Crystal  Symmetry  Case  Theory  Remark  Result
ZrTaMo₂S₈  Pmm2  -  rVV10  -  D(E) averaged from about 0.4 eV below to about 0.4 eV above EF 0.557 states/eV per atom
Ir₃InB  R-3m  point defect Mg_In, 1-in-7 replacement  HSE06  -  D(E) averaged from about 0.4 eV below to about 0.4 eV above EF 0.304 states/eV per atom
NiCuSn₆  R-3  point defect Pd_Ni, 1-in-4 replacement  r2SCAN  -  D(E) averaged from about 0.4 eV below to about 0.4 eV above EF 0.418 states/eV per atom
ScHf2Pt9  P4/mmm  -  SOGGA  -  D(E) averaged from about 0.4 eV below to about 0.4 eV above EF 0.364 states/eV per atom
La₅Ru₂Au  Fmmm  -  r2SCAN  -  D(E) averaged from about 0.4 eV below to about 0.4 eV above EF 0.887 states/eV per atom
Pd₅ZnSe  P4/mmm  point defect Cl_Se, 1-in-4 replacement  r2SCAN  -  D(E) averaged from about 0.4 eV below to about 0.4 eV above EF 0.419 states/eV per atom
TaNbSn4  I4/mcm  -  PBEsol  -  D(E) averaged from about 0.4 eV below to about 0.4 eV above EF 0.576 states/eV per atom
La₃Sn₄Bi  I4/mcm  point defect Sn_Bi (q = 0), calculated in a cell of 32 atoms  HSE06  -  D(E) averaged from about 0.4 eV below to about 0.4 eV above EF 0.456 states/eV per atom
K₃ScTa₂O₉  P-3m1  -  HSE06  -  D(E) averaged from about 0.4 eV below to about 0.4 eV above EF 0.444 states/eV per atom
Ta₂VN₃  R32  -  LAK  -  D(E) averaged from about 0.4 eV below to about 0.4 eV above EF 0.055 states/eV per atom; TaN–VN mixing energy (P-6m2 endmembers as reference) 8.402 meV atom⁻¹
Ir₃PtNi₄Si₈  Pm  point defect Va_Ni (q = 0) (site 4 of 4), calculated in a cell of 32 atoms  PBEsol  -  D(E) averaged from about 0.4 eV below to about 0.4 eV above EF 0.254 states/eV per atom
Nb5CrCN5  Pm  Bi substituting for Nb (site 5 of 5), 1 in 10  HSE06  not the ground state  D(E) averaged from about 0.4 eV below to about 0.4 eV above EF 0.252 states/eV per atom; electron spin polarization in an energy window around EF 4.61 %; net spin magnetic moment per cell 6.165 Bohr magnetons; highest spin magnetic moment among all atomic sites 2.970 Bohr magnetons